Calculated properties

## Zr4NbN5 (#166)
PET-OMat-S (machine-learned potential) results
volume: 11.9 Å³/atom